First-principles data

crystal  system  method  remark  result
oxygen vacancy near the a-Al₂O₃/a-InGaZnO₄ interface  1.2 Å into the amorphous Al2O3 from interface 1  HSE06  one site in one model; one charge is only metastable; includes a wider rearrangement of the stack; a lower structure may be missing; this method missed its lab check  thermodynamic transition level ε(+2/+1) relative to the valence band maximum of amorphous InGaZnO₄ 4.08 eV; thermodynamic transition level ε(+2/0) relative to the valence band maximum of amorphous InGaZnO₄ 3.22 eV
bare Co(0001)  reaction [C5H7O2]* + CoCp2 → C5H5* + [C5H7O2]Co(C5H5)* (CoCp2 = bis(cyclopentadienyl)cobalt) at a full inhibitor layer of acetylacetone (enol) (bound by Hacac → C5H7O2* + ½ H2; 2.7 per nm²), 1.47 nm² cell, gas at 10 Pa  transition-state theory on r2SCAN+rVV10  not checked against measurements; a structure isn't fully relaxed; from a constrained structure, not a true saddle; the final products' energy is unknown; with estimated vibrations  log10 of the net rate per site in s⁻¹ at 150 °C, for this reaction in the absence of competing ones -32.3; log10 of the net rate per site in s⁻¹ at 250 °C, for this reaction in the absence of competing ones -26.3; log10 of the net rate per site in s⁻¹ at 350 °C, for this reaction in the absence of competing ones -22.3
InAs  magnesium incorporated on the indium sublattice (Mg_In), with the pure elements as reservoirs  rev-vdW-DF2 with HSE06 band edges  not checked against measurements  formation energy (EF = Eg/2) -0.12 eV; favored charge state for the Fermi level at the gap center -1 e
bare Ru(0001) slab  O atom (bonded to 3 Ru of the surface) of the adsorbed product of the step MoO2Cl2 → MoOCl2* + O*, coverage 0.99 per nm²  r2SCAN ΔSCF on r2SCAN+rVV10 geometries  not checked against measurements; the product may have lower forms  O 1s CLS vs. Mo-bonded O in gas-phase MoO₂Cl₂ (WF of the adsorbate-free surface added) -2.99 eV; initial-state contribution to the O 1s core-level shift relative to O bonded to Mo in gas-phase MoO₂Cl₂, with the work function of the adsorbate-free surface added 0.31 eV; O 1s core-level shift minus its initial-state part, both relative to O bonded to Mo in gas-phase MoO₂Cl₂ and with the adsorbate-free surface work function added -3.30 eV